Relaxed structures from a DFT study of these cases:
- C on O's site with added F near the interface of amorphous HfO2 on amorphous InGaZnO4
- C on O's site near the interface of amorphous HfO2 on amorphous InGaZnO4

They can include metastable forms and reference structures, such as a clean host or a free molecule. Learned potentials proposed many of the starting structures, and made any amorphous part.

A periodic cell (CGa20Hf40In20O159Zn20, charge +6), relaxed in r2SCAN:
260
Lattice="11 0 0 0 11 0 0 0 26.3517" pbc="T T T"
O 7.889 1.16 0.074
O 5.981 8.49 0.147
In 1.675 9.471 0.17
O 5.26 0.131 0.42
Ga 0.775 4.448 0.583
O 3.381 8.336 0.572
O 10.265 5.692 0.744
In 9.65 2.103 0.893
Zn 5.202 2.052 0.972
O 0.126 8.056 1.118
O 4.32 5.012 1.385
O 7.232 5.653 1.606
O 7.66 9.818 1.55
Zn 6.975 7.7 1.686
O 1.686 5.533 1.822
In 4.814 9.66 1.792
O 0.746 10.389 1.834
In 1.939 1.114 1.916
O 0.719 2.861 1.852
In 9.718 9.633 1.869
Zn 7.234 0.668 2.039
Ga 9.018 5.59 2.144
In 3.465 6.806 2.071
O 3.714 2.182 2.264
Zn 5.934 4.382 2.323
O 6.529 2.523 2.412
Zn 3.01 3.97 2.416
O 9.27 3.761 2.54
Ga 0.556 6.868 2.479
O 8.772 7.504 2.478
O 9.204 0.967 2.747
O 5.205 7.797 2.797
O 3.21 10.531 2.795
O 1.944 7.844 3.191
O 5.853 10.916 3.391
Zn 8.085 2.61 3.588
Ga 1.647 9.688 3.569
In 0.114 3.801 3.709
O 10.429 5.944 3.674
Zn 4.271 1.035 3.813
O 10.435 9.343 3.944
O 2.113 3.938 4.147
O 1.24 0.58 4.16
O 5.751 4.934 4.165
In 9.227 7.731 4.546
In 10.22 0.405 4.679
In 5.654 7.007 4.697
Ga 6.795 10.176 4.739
O 7.228 8.416 4.773
O 3.619 6.3 5.023
O 10.459 2.58 5.263
O 2.398 9.399 5.301
O 8.254 0.182 5.408
O 7.805 3.099 5.44
O 3.705 1.719 5.571
In 3.349 4.249 5.67
Ga 6.518 4.327 5.699
Ga 2.905 7.753 5.875
In 2.102 0.409 6.127
O 6.984 6.047 6.292
O 5.9 10.644 6.343
Ga 9.311 3.104 6.553
O 9.641 7.411 6.575
O 0.142 10.613 6.641
O 4.702 8.005 6.673
O 5.079 3.975 6.809
Zn 4.886 1.964 7.047
Ga 7.538 0.306 7.112
Zn 0.216 8.492 7.066
O 1.792 7.348 7.26
Ga 4.784 9.668 7.442
Ga 8.502 6.306 7.495
O 1.367 2.271 7.61
O 2.41 4.267 7.737
O 8.808 4.494 7.729
Zn 5.576 6.518 7.653
O 6.689 1.76 7.832
O 3.147 10.45 7.774
O 9.43 1.977 8.048
C 1.639 3.332 8.199
O 8.471 10.221 8.257
In 10.376 0.069 8.524
Zn 2.552 6.424 8.718
O 7.246 6.906 8.78
O 4.254 2.176 8.959
O 4.445 5.801 9.008
O 0.411 9.213 8.956
O 5.741 9.884 9.008
In 7.738 3.128 9.12
Ga 2.206 9.801 9.255
O 1.097 3.583 9.398
Ga 4.448 3.974 9.382
Zn 5.75 0.854 9.489
In 7.569 8.83 9.513
Zn 10.513 2.582 9.683
O 9.997 6.771 9.708
O 3.386 8.553 9.929
O 1.704 0.37 10.058
O 6.174 4.12 10.175
Ga 10.706 8.282 10.435
O 10.152 0.858 10.535
O 1.98 6.206 10.526
O 7.159 1.648 10.566
O 9.205 3.681 10.596
In 6.127 6.206 10.704
Ga 4.796 9.448 10.849
In 3.238 1.525 10.867
O 3.359 3.663 10.939
Ga 9.549 5.514 10.919
O 9.065 9.176 10.972
O 4.832 0.25 11.133
O 6.25 8.309 11.102
Ga 1.726 4.557 11.256
O 1.184 8.646 11.501
In 8.421 0.419 11.626
Ga 2.813 7.526 11.585
O 7.947 5.871 11.749
Zn 0.697 0.289 11.797
Zn 6.459 2.922 11.989
O 0.021 4.867 11.974
O 4.403 6.367 11.973
O 3.909 8.919 12.522
O 2.479 0.84 12.73
In 9.727 3.162 12.742
Ga 3.886 4.908 13.011
O 10.574 10.01 12.997
O 7.971 2.118 13.064
In 8.7 8.7 13.104
O 0.171 1.802 13.183
O 5.37 3.853 13.225
O 2.156 4.182 13.2
Ga 0.75 8.57 13.332
O 2.001 6.949 13.436
O 10.363 7.321 13.366
Zn 5.396 7.907 13.385
O 7.764 10.569 13.369
Zn 7.833 5.87 13.68
O 7.171 7.655 13.902
Zn 3.425 10.226 13.859
O 9.525 4.731 14.014
Hf 0.408 5.637 14.112
Zn 10.488 0.316 14.313
Hf 2.124 1.975 14.446
O 4.295 5.855 14.661
O 1.754 9.062 14.832
Hf 7.641 1.039 14.932
O 3.518 0.589 15.16
O 4.578 8.616 15.194
Hf 2.997 7.328 15.32
O 6.116 2.402 15.404
Hf 5.43 4.308 15.403
O 7.216 5.169 15.376
O 0.954 0.514 15.613
O 0.841 3.025 15.617
O 9.238 0.17 15.723
O 8.977 2.62 15.668
O 3.5 3.121 15.674
O 1.747 5.697 15.808
O 10.312 6.139 15.827
O 6.184 10.924 15.894
Hf 9.039 4.563 16.146
Hf 4.778 1.43 16.527
Hf 5.84 9.094 16.75
Hf 10.503 1.677 16.793
Hf 1.082 9.815 16.814
O 7.462 8.022 16.947
O 2.247 7.943 17.134
O 10.661 8.334 17.175
Hf 2 3.63 17.255
O 5.413 4.503 17.395
Hf 0.555 6.502 17.421
O 10.779 4.216 17.471
O 4.922 7.49 17.751
O 8.191 4.865 17.912
O 10.618 10.815 17.886
O 2.492 10.439 18.034
O 5.979 1.606 18.119
O 3.54 2.423 18.129
O 1.113 2.072 18.225
Hf 6.625 6.23 18.204
Hf 8.936 8.794 18.209
O 9.286 2.082 18.342
O 2.04 5.302 18.485
O 5.132 9.994 18.467
O 7.942 10.47 18.583
Hf 3.482 8.602 18.951
Hf 5.241 3.35 19.166
O 10.53 6.153 19.228
Hf 9.791 3.913 19.282
O 7.998 7.319 19.29
Hf 2.558 0.967 19.532
Hf 9.589 0.527 19.63
O 1.592 7.91 19.649
Hf 6.294 0.333 19.744
O 5.782 5.455 19.783
O 9.935 8.953 19.985
O 6.823 2.679 20.225
O 4.522 1.385 20.287
Hf 1.336 5.878 20.359
O 0.487 0.285 20.505
O 8.583 4.905 20.502
O 2.93 10.072 20.491
O 0.423 4.108 20.62
O 4.208 7.725 20.599
O 9.688 2.313 20.732
O 4.087 3.953 20.73
O 8.05 0.276 20.948
Hf 9.219 6.799 20.908
Hf 0.719 9.242 21.038
O 2.239 2.094 21.227
O 5.938 9.998 21.423
Hf 4.612 5.837 21.552
O 0.131 7.069 21.726
Hf 0.372 2.295 21.817
Hf 7.518 3.696 21.781
O 7.911 7.925 21.948
O 2.512 6.027 21.975
Hf 4.081 2.439 22.223
Hf 4.102 9.38 22.16
O 6.408 5.315 22.36
Hf 7.813 9.908 22.424
O 2.044 8.761 22.548
O 10.046 9.649 22.522
O 3.997 0.372 22.758
O 8.856 5.665 22.842
O 6.109 2.553 22.869
O 5.007 7.488 23.054
O 8.716 2.895 23.208
O 4.078 4.382 23.167
O 0.596 0.89 23.404
O 0.412 3.474 23.455
Hf 7.179 6.837 23.518
Hf 1.538 7.034 23.459
O 8.486 0.158 24.023
O 7.039 8.86 24.123
O 3.198 2.244 24.201
Hf 9.7 4.431 24.239
Hf 10.376 10.489 24.327
O 3.896 9.473 24.406
O 6.124 0.377 24.5
O 0.044 6.101 24.523
Hf 7.257 2.102 24.555
Hf 4.143 0.446 24.797
O 2.964 6.476 24.836
O 0.601 8.702 24.852
Hf 1.195 2.135 24.953
Hf 4.018 4.37 25.088
O 5.612 5.91 25.112
Hf 4.561 7.721 25.138
O 8.361 6.592 25.222
O 8.138 3.784 25.45
O 5.452 2.964 25.629
O 10.668 3.372 25.849
Hf 10.12 7.378 25.795
Hf 7.239 10.117 25.777
O 10.837 0.818 25.896
O 2.215 3.812 25.934
O 9.265 9.329 25.856
O 2.431 0.506 26.096
Zn 7.085 5.197 26.115

A periodic cell (CGa20Hf40In20O159Zn20, charge +6), relaxed in r2SCAN:
260
Lattice="11 0 0 0 11 0 0 0 26.3517" pbc="T T T"
O 7.811 1.102 0.028
O 5.9 8.464 0.091
In 1.603 9.422 0.121
O 5.157 0.107 0.397
O 3.309 8.292 0.503
Ga 0.74 4.386 0.564
O 10.227 5.655 0.722
In 9.561 2.094 0.815
Zn 5.099 2.03 0.915
O 0.043 8.018 1.067
O 4.219 4.944 1.312
O 7.162 5.619 1.516
O 7.59 9.772 1.484
Zn 6.883 7.649 1.617
In 4.722 9.614 1.743
O 0.646 2.817 1.833
O 1.625 5.457 1.824
In 9.641 9.61 1.774
O 0.663 10.345 1.765
In 1.855 1.057 1.904
Zn 7.153 0.631 1.971
In 3.397 6.757 1.971
Ga 8.935 5.572 2.087
O 3.62 2.132 2.233
Zn 5.859 4.377 2.245
O 6.404 2.499 2.356
Ga 0.483 6.816 2.413
O 8.668 7.473 2.44
O 9.178 3.748 2.482
Zn 2.977 3.935 2.487
O 9.122 0.967 2.634
O 5.114 7.764 2.738
O 3.113 10.417 2.799
O 1.888 7.792 3.08
O 5.815 10.843 3.322
Zn 7.963 2.62 3.497
Ga 1.503 9.584 3.515
In 0.03 3.812 3.643
O 10.35 5.931 3.626
Zn 4.238 0.967 3.699
O 10.374 9.339 3.852
O 5.592 5.097 4.011
O 1.185 0.552 4.061
O 2.02 3.911 4.188
In 10.176 0.462 4.516
In 9.145 7.752 4.471
In 5.512 7.096 4.689
Ga 6.736 10.21 4.725
O 7.131 8.434 4.805
O 8.259 0.167 5.215
O 10.24 2.626 5.171
O 3.493 6.45 5.202
O 7.469 3.139 5.308
O 1.899 9.201 5.399
O 3.881 1.035 5.54
Ga 6.143 4.345 5.554
In 2.863 4.596 5.867
In 2.026 0.277 6.017
Ga 2.818 7.833 6.187
O 6.74 5.991 6.304
Ga 8.991 3.161 6.355
O 9.555 7.431 6.49
O 6.109 10.778 6.46
O 4.691 3.932 6.593
O 0.009 10.805 6.566
O 4.664 8.169 6.721
O 2.036 2.399 6.948
Zn 0.15 8.643 6.929
Ga 7.821 0.272 6.995
Zn 4.332 2.057 7.011
Ga 8.35 6.308 7.313
O 1.584 7.295 7.416
Ga 4.838 9.867 7.444
O 8.608 1.838 7.641
C 1.232 3.126 7.622
O 1.463 4.413 7.61
O 8.837 4.532 7.61
Zn 5.454 6.639 7.716
O 3.104 10.382 7.711
O 0.22 2.63 8.228
O 8.684 10.184 8.16
In 10.484 0.325 8.478
O 7.321 7.046 8.703
O 4.702 2.267 8.867
Zn 1.343 6.152 8.915
O 0.452 9.372 8.875
O 5.767 10.022 9.026
O 4.754 5.704 9.172
In 8.268 3.209 9.261
Ga 2.282 9.806 9.284
In 7.583 8.983 9.393
Zn 5.843 0.88 9.649
Ga 4.968 3.95 9.583
O 10.497 6.663 9.815
O 3.491 8.595 9.985
O 1.913 0.408 10.067
O 6.76 4.271 10.203
Zn 0.124 2.734 10.29
Ga 10.739 8.43 10.319
O 10.251 1.011 10.408
O 7.434 1.601 10.352
O 1.88 3.189 10.591
O 9.581 3.82 10.745
O 2.153 5.986 10.662
In 6.325 6.353 10.654
O 9.114 9.197 10.851
In 3.322 1.68 11.05
Ga 4.826 9.511 10.986
Ga 9.75 5.622 11.148
O 6.398 8.473 11.115
O 4.9 0.314 11.245
O 4.608 3.393 11.365
O 1.209 8.594 11.427
Ga 2.855 7.499 11.517
In 8.66 0.444 11.625
Zn 0.863 0.409 11.733
Ga 1.746 4.579 11.765
O 8.197 6.373 11.771
Zn 6.597 3.034 11.927
O 4.563 6.415 11.96
O 0.062 5.022 12.467
O 3.872 8.893 12.559
O 10.663 10.268 12.737
O 2.528 0.786 12.814
Ga 4.333 4.787 12.821
In 8.304 8.509 12.77
O 8.012 2.103 12.961
O 0.273 1.955 13.173
O 2.712 3.907 13.207
Ga 0.701 8.759 13.217
O 7.778 10.528 13.248
In 9.725 3.235 13.323
O 6.078 4.377 13.38
O 1.841 6.969 13.432
Zn 5.2 7.761 13.498
O 10.183 7.72 13.57
Zn 7.434 5.813 13.814
Zn 3.395 10.219 13.939
O 6.973 7.638 14.006
O 9.211 5.029 14.154
Zn 10.55 0.318 14.256
Hf 0.019 6.087 14.321
Hf 2.207 2.065 14.428
O 4.259 5.878 14.641
Hf 7.595 0.976 14.815
O 1.687 9.13 14.767
O 3.518 0.634 15.216
Hf 2.889 7.308 15.22
O 4.449 8.661 15.229
O 6.13 2.459 15.353
O 9.037 2.725 15.459
Hf 5.364 4.367 15.508
O 9.225 0.271 15.62
O 0.93 0.573 15.592
O 0.928 3.05 15.642
O 3.558 3.165 15.744
O 1.52 5.868 15.806
O 6.177 10.922 15.837
O 7.047 5.413 15.881
O 10.085 6.218 16.16
Hf 8.917 4.587 16.314
Hf 4.813 1.462 16.524
Hf 5.796 9.08 16.716
Hf 10.496 1.743 16.776
Hf 1.085 9.885 16.762
O 7.41 8.009 16.906
O 2.274 7.99 17.085
O 10.685 8.425 17.169
Hf 2.002 3.562 17.316
O 10.624 3.969 17.449
O 5.249 4.448 17.48
Hf 0.617 6.656 17.549
O 4.918 7.462 17.752
O 10.62 10.865 17.816
O 2.482 10.425 18.024
O 5.997 1.58 18.121
O 3.529 2.341 18.14
O 8.092 4.64 18.099
Hf 6.574 6.155 18.113
Hf 8.881 8.71 18.14
O 1.101 2.036 18.271
O 9.173 1.977 18.288
O 5.097 9.97 18.432
O 1.994 5.251 18.476
O 7.905 10.38 18.524
Hf 3.458 8.564 18.901
Hf 5.223 3.302 19.208
O 10.494 6.057 19.209
O 7.989 7.208 19.211
Hf 9.704 3.775 19.291
Hf 2.55 0.907 19.519
O 1.515 7.804 19.53
Hf 9.565 0.425 19.556
Hf 6.267 0.273 19.717
O 5.76 5.406 19.776
O 9.893 8.911 19.922
O 6.815 2.643 20.247
O 4.514 1.336 20.288
Hf 1.274 5.755 20.375
O 0.468 0.194 20.472
O 2.889 9.993 20.455
O 0.389 4.003 20.618
O 8.611 4.827 20.585
O 4.139 7.667 20.562
O 9.682 2.175 20.68
O 4.02 3.908 20.721
O 8.012 0.192 20.884
Hf 9.169 6.737 20.869
Hf 0.672 9.169 20.98
O 2.212 2.019 21.217
O 5.888 9.939 21.388
Hf 4.562 5.801 21.511
O 0.081 6.996 21.686
Hf 0.342 2.178 21.784
Hf 7.434 3.688 21.796
O 7.851 7.863 21.896
O 2.462 5.975 21.964
Hf 4.049 9.325 22.125
Hf 4.031 2.389 22.22
O 6.333 5.29 22.366
Hf 7.77 9.847 22.367
O 1.984 8.699 22.495
O 9.998 9.586 22.471
O 3.946 0.314 22.727
O 6.044 2.507 22.867
O 8.785 5.636 22.883
O 4.939 7.455 23.018
O 8.658 2.842 23.165
O 4.018 4.33 23.151
O 0.577 0.804 23.378
O 0.364 3.382 23.417
Hf 1.482 6.988 23.435
Hf 7.13 6.804 23.506
O 8.426 0.112 23.965
O 6.989 8.822 24.072
O 3.159 2.18 24.19
Hf 9.679 4.347 24.19
Hf 10.318 10.435 24.277
O 3.806 9.415 24.364
O 6.054 0.33 24.481
Hf 7.202 2.041 24.523
O 10.987 6.04 24.485
Hf 4.072 0.374 24.768
O 2.9 6.42 24.815
O 0.541 8.646 24.8
Hf 1.149 2.071 24.93
Hf 3.961 4.333 25.071
O 5.557 5.876 25.08
Hf 4.495 7.671 25.089
O 8.271 6.589 25.241
O 8.136 3.7 25.44
O 5.432 2.965 25.607
Hf 10.056 7.319 25.748
Hf 7.183 10.065 25.729
O 10.751 0.782 25.84
O 10.639 3.334 25.816
O 9.212 9.29 25.804
O 2.162 3.751 25.897
Zn 7.032 5.105 26.039
O 2.355 0.453 26.065

A periodic cell (CGa20Hf40In20O159Zn20, charge +6), relaxed in r2SCAN:
260
Lattice="11 0 0 0 11 0 0 0 26.3517" pbc="T T T"
O 7.773 1.103 0.019
O 5.863 8.506 0.041
In 1.596 9.394 0.146
O 5.062 0.165 0.417
Ga 0.783 4.383 0.632
O 3.269 8.233 0.601
In 9.501 2.164 0.798
O 10.252 5.715 0.769
Zn 5.051 2.088 0.942
O 10.986 8.094 1.042
O 7.142 5.631 1.412
Zn 6.862 7.651 1.545
O 7.544 9.797 1.462
O 4.153 5.004 1.589
In 4.698 9.639 1.742
In 9.6 9.701 1.76
O 0.643 10.391 1.76
In 1.857 1.074 1.903
O 0.646 2.832 1.895
O 1.577 5.446 1.943
Zn 7.135 0.675 1.968
Ga 8.873 5.583 2.063
O 3.599 2.144 2.31
O 6.405 2.545 2.337
Zn 5.856 4.434 2.259
Ga 0.383 6.82 2.333
In 3.366 6.802 2.307
O 8.636 7.487 2.401
O 9.153 3.764 2.475
O 9.127 0.947 2.571
Zn 2.957 3.936 2.692
O 5.19 7.847 2.724
O 3.081 10.385 2.857
O 1.711 7.838 3.116
O 5.813 10.884 3.326
Zn 7.89 2.745 3.539
Ga 1.382 9.623 3.504
O 10.285 5.961 3.633
Zn 4.202 0.935 3.744
In 0.02 3.889 3.666
O 10.328 9.406 3.861
O 6.041 5.248 3.983
O 1.179 0.542 4.099
O 1.971 3.96 4.376
In 9.163 7.743 4.427
In 10.155 0.564 4.478
In 5.666 7.181 4.662
Ga 6.78 10.286 4.712
O 3.579 6.6 4.784
O 7.235 8.525 4.837
O 8.272 0.272 5.215
O 10.181 2.683 5.155
O 7.396 3.135 5.375
O 1.701 9.112 5.52
O 3.889 0.966 5.596
Ga 6.138 4.429 5.579
In 2.014 0.246 6.049
In 2.71 4.956 5.973
Ga 2.899 7.838 6.015
Ga 8.948 3.178 6.377
O 6.758 6.043 6.382
O 4.565 4.094 6.455
O 9.612 7.441 6.471
O 6.17 10.773 6.46
O 4.702 8.174 6.625
O 10.968 10.881 6.579
Zn 0.005 8.835 6.722
Zn 4.196 2.245 6.925
Ga 7.873 0.293 7.01
O 2.044 2.16 7.198
O 2.12 6.633 7.176
Ga 8.392 6.337 7.338
Ga 4.87 9.878 7.388
O 8.86 4.557 7.633
O 8.533 1.885 7.664
C 1.206 2.94 7.749
O 1.427 4.206 7.721
Zn 5.449 6.683 7.735
O 3.113 10.271 7.68
O 8.757 10.202 8.167
O 0.134 2.477 8.301
In 10.611 0.253 8.571
O 7.374 7.073 8.732
O 0.54 9.154 8.727
O 4.724 2.349 8.78
Zn 1.446 5.978 8.875
O 5.782 10.016 8.993
O 4.795 5.74 9.198
In 8.233 3.217 9.267
Ga 2.312 9.718 9.256
In 7.622 9.012 9.388
Zn 5.791 0.911 9.548
Ga 4.965 3.98 9.603
O 10.585 6.521 9.759
O 1.803 0.315 9.992
O 3.534 8.534 9.961
O 6.753 4.278 10.243
Ga 10.794 8.299 10.235
O 7.365 1.601 10.352
Zn 0.049 2.671 10.367
O 10.212 0.927 10.485
O 1.819 3.134 10.582
O 2.22 5.921 10.653
In 6.372 6.372 10.661
O 9.524 3.759 10.806
O 9.2 9.095 10.804
Ga 4.848 9.504 10.938
In 3.256 1.653 11
O 4.833 0.317 11.136
Ga 9.779 5.571 11.135
O 6.431 8.501 11.107
O 4.559 3.382 11.352
O 1.236 8.525 11.379
Ga 2.906 7.452 11.497
In 8.564 0.449 11.622
Zn 0.823 0.318 11.74
Ga 1.761 4.534 11.755
O 8.251 6.363 11.755
Zn 6.557 3.016 11.923
O 4.599 6.416 11.979
O 0.083 4.98 12.453
O 3.898 8.903 12.526
O 2.493 0.759 12.77
Ga 4.331 4.786 12.836
In 8.408 8.479 12.757
O 10.68 10.157 12.773
O 7.96 2.073 12.979
O 0.236 1.904 13.172
O 2.709 3.875 13.208
Ga 0.751 8.674 13.196
O 7.792 10.482 13.248
In 9.692 3.19 13.318
O 6.075 4.349 13.38
O 1.881 6.933 13.422
Zn 5.258 7.818 13.466
O 10.234 7.644 13.585
Zn 7.441 5.787 13.812
Zn 3.379 10.2 13.904
O 7.026 7.622 13.961
O 9.222 4.989 14.15
Zn 10.539 0.252 14.253
Hf 0.054 6.01 14.324
Hf 2.191 2.035 14.41
O 4.254 5.822 14.645
Hf 7.589 0.95 14.83
O 1.728 9.095 14.753
O 3.524 0.614 15.17
Hf 2.92 7.279 15.221
O 4.491 8.613 15.216
O 6.12 2.424 15.368
O 9.017 2.691 15.462
Hf 5.366 4.331 15.514
O 9.221 0.237 15.622
O 0.934 0.546 15.577
O 0.918 3.034 15.624
O 3.548 3.127 15.746
O 1.549 5.836 15.813
O 6.168 10.892 15.837
O 7.051 5.381 15.871
O 10.108 6.171 16.155
Hf 8.918 4.557 16.312
Hf 4.793 1.425 16.526
Hf 5.81 9.052 16.721
Hf 1.099 9.86 16.747
Hf 10.494 1.712 16.77
O 7.416 7.966 16.896
O 2.289 7.97 17.082
O 10.694 8.401 17.149
Hf 1.997 3.54 17.306
O 10.616 3.926 17.454
O 5.245 4.439 17.485
Hf 0.627 6.639 17.544
O 4.925 7.443 17.761
O 10.632 10.838 17.801
O 2.492 10.412 18.011
O 5.991 1.564 18.119
O 3.524 2.32 18.14
O 8.088 4.612 18.097
Hf 6.575 6.132 18.118
Hf 8.887 8.682 18.126
O 9.166 1.935 18.28
O 1.101 2.009 18.256
O 5.093 9.951 18.428
O 1.986 5.224 18.48
O 7.894 10.342 18.495
Hf 3.462 8.549 18.905
Hf 5.222 3.286 19.21
O 10.49 6.055 19.2
O 7.993 7.192 19.21
Hf 9.687 3.73 19.29
Hf 9.574 0.38 19.546
Hf 2.543 0.888 19.516
O 1.516 7.792 19.524
Hf 6.258 0.246 19.704
O 5.765 5.395 19.788
O 9.893 8.947 19.903
O 4.514 1.322 20.292
O 6.816 2.66 20.255
Hf 1.255 5.737 20.368
O 0.49 0.179 20.458
O 2.893 9.976 20.45
O 0.368 3.99 20.622
O 8.613 4.804 20.582
O 4.14 7.657 20.574
O 9.701 2.129 20.669
O 4.014 3.897 20.714
O 8 0.183 20.849
Hf 9.152 6.71 20.873
Hf 0.679 9.161 20.964
O 2.208 2.013 21.212
O 5.879 9.932 21.387
Hf 4.535 5.791 21.509
O 0.06 6.998 21.676
Hf 0.341 2.168 21.788
Hf 7.4 3.724 21.81
O 7.842 7.853 21.886
O 2.437 5.979 21.958
Hf 4.043 9.313 22.144
Hf 4.024 2.364 22.217
Hf 7.782 9.844 22.344
O 6.289 5.31 22.395
O 1.973 8.699 22.49
O 9.986 9.607 22.463
O 3.928 0.295 22.743
O 6.027 2.514 22.878
O 8.741 5.622 22.879
O 3.975 4.315 23.123
O 4.914 7.475 23.063
O 8.638 2.864 23.153
O 0.586 0.808 23.385
O 0.347 3.384 23.425
Hf 1.443 6.996 23.427
Hf 7.095 6.838 23.516
O 8.406 0.153 23.935
O 7.026 8.854 24.044
O 3.159 2.184 24.206
Hf 9.671 4.354 24.191
Hf 10.303 10.458 24.275
O 3.739 9.401 24.415
O 6.013 0.344 24.503
Hf 7.206 2.02 24.507
O 10.934 6.067 24.47
Hf 4.028 0.36 24.794
O 2.835 6.386 24.806
O 0.517 8.663 24.796
Hf 1.127 2.09 24.949
Hf 3.922 4.33 25.033
O 5.483 5.874 25.114
O 8.234 6.579 25.235
Hf 4.407 7.65 25.155
O 8.174 3.652 25.471
O 5.439 3.051 25.649
Hf 10.01 7.345 25.739
Hf 7.163 10.077 25.718
O 10.687 0.841 25.819
O 10.664 3.398 25.847
O 9.182 9.32 25.78
O 2.182 3.73 25.946
Zn 6.956 5.002 25.985
O 2.3 0.459 26.074
